Computed values

Crystal	Space group	System	Theory	Remark	Average outward movement of the atoms coordinating the defect site [Å]	Displacement d_max of the most displaced host atom [Å]
L12 Fe3Pd	-	neutral palladium vacancy (VPd), periodic cell with 32 atoms	GGA-PBE	-	-0.069	0.069
rhombohedral Ga3Al2As4Sb	R3m	neutral antimony-on-arsenic antisite defect (SbAs) (site 4 of 4), periodic cell with 30 atoms	GGA-PBEsol	-	0.144	0.152
tetragonal GeSi5	I-4m2	neutral germanium vacancy (VGe), periodic cell with 30 atoms	GGA-PBEsol	-	-0.424	0.506
alpha-V2O5	-	neutral oxygen vacancy (Vac_O) (2-fold site), periodic cell with 28 atoms	GGA-PBEsol	-	-0.084	2.385
orthorhombic CoNi3Si8	Pmmm	neutral silicon vacancy (VSi) (next to 2 Co, 2 Ni and 6 Si), periodic cell with 24 atoms	GGA-PBEsol	-	-0.009	0.046
tetragonal NaBiF2Br2	P4mm	neutral bromine-on-sodium antisite defect (BrNa), 24-atom simulation cell, +2% equibiaxial strain parallel to (001)	GGA-PBE	-	0.177	0.331
1T-PtSe2	P-3m1	neutral platinum vacancy (VPt), periodic cell with 27 atoms	PBE+D3(BJ)	-	0.094	0.321
rhombohedral Y2Sc2InN5	R3m	neutral scandium-on-yttrium antisite defect (ScY) (site 1 of 2), periodic cell with 30 atoms	GGA-PBEsol	-	-0.074	0.082
orthorhombic ordered Sn0.5Si0.5O2	Cmmm	neutral silicon vacancy (VSi), in-plane biaxial strain of +0.8%, (001)-oriented ({001} in the tetragonal setting), supercell size 24 atoms	GGA-PBEsol	-	0.213	0.364
B2 IrAl	Pm-3m	neutral Al vacancy, 32-atom cell	GGA-PBEsol	-	0.010	0.061
trigonal MgZn2O3	P3m1	neutral oxygen vacancy (VO) (site 2 of 6), periodic cell with 36 atoms	GGA-PBEsol	-	-0.131	0.189
trigonal Nb4CP3	P3m1	neutral niobium vacancy (VNb) (site 7 of 8), periodic cell with 48 atoms	r²SCAN	-	-0.189	0.225
SiGe	Pmm2	neutral Si vacancy (next to 3 Ge and 1 Si), 32-atom cell	GGA-PBE	-	-0.157	0.212
GeSi3	P3m1	neutral Si vacancy (site 2 of 9), 48-atom cell	GGA-PBEsol	-	-0.268	0.321
trigonal ordered InSe0.5S0.5	P-3m1	neutral sulfur vacancy (VS), periodic cell with 32 atoms	PBE+D3(BJ)	-	-0.252	0.252
Cd2HgSeTe2	P3m1	neutral Hg-on-Se antisite, 24-atom cell	r²SCAN	-	0.158	0.326
hexagonal W2MoC3	P-6m2	neutral carbon vacancy (VC) (next to 3 Mo and 3 W), periodic cell with 24 atoms	r²SCAN	-	0.015	0.030
monoclinic ordered GaAs0.8Sb0.2	Cm	neutral arsenic-on-gallium antisite defect (AsGa) (site 5 of 5), periodic cell with 30 atoms	GGA-PBEsol	-	0.100	0.154
rhombohedral SnSi3CGe3	R3m	neutral germanium vacancy (VGe) (site 1 of 3), periodic cell with 32 atoms	GGA-PBE	-	-0.216	0.217
trigonal NiCuAl	P3m1	neutral copper-on-nickel antisite defect (CuNi), periodic cell with 27 atoms	GGA-PBEsol	-	0.014	0.032
hexagonal MoVS4	P-6m2	neutral sulfur vacancy (Vac_S) (next to 3 V), periodic cell with 24 atoms	PBE+D3(BJ)	-	0.188	0.521
orthorhombic ordered SnS1.5Te0.5	Ima2	neutral sulfur vacancy (VS) (site 2 of 2), periodic cell with 24 atoms	r²SCAN	-	0.132	0.533
monoclinic GaTe	C2/m	neutral gallium-on-tellurium antisite defect (GaTe) (site 2 of 3), periodic cell with 36 atoms	PBE+D3(BJ)	-	-0.068	0.284
cubic HfSn3C4	P-43m	neutral tin vacancy (VSn), periodic cell with 32 atoms	GGA-PBE	-	0.240	0.245
tetragonal ordered ZnSe0.5S0.5	P-4m2	neutral sulfur-on-selenium antisite defect (SSe), periodic cell with 32 atoms	r²SCAN	-	-0.086	0.086
trigonal Cd3SeTe2	P3m1	neutral cadmium-on-selenium antisite defect (CdSe), periodic cell with 24 atoms	GGA-PBE	-	0.174	0.388
Al3V3C4O4	Pm	neutral V vacancy (next to 2 C and 3 O), 28-atom cell	GGA-PBE	-	0.111	0.218
zinc-blende GaAs	-	neutral arsenic vacancy (VAs), periodic cell with 32 atoms	GGA-PBEsol	-	-0.267	0.267
rhombohedral Hg2AsI	R3m	neutral iodine vacancy (VI), periodic cell with 28 atoms	GGA-PBE	-	0.447	0.478
MnFeNi	P3m1	neutral Ni vacancy, 27-atom cell	GGA-PBEsol	doubtful	-0.024	0.032
monoclinic W3GeSi5	Cm	neutral tungsten vacancy (VW) (next to 10 Si), periodic cell with 27 atoms	GGA-PBE	-	-0.061	0.097
tetragonal KCoMnAs2	I-4m2	neutral cobalt vacancy (VCo), periodic cell with 25 atoms	GGA-PBEsol	doubtful	-0.058	0.082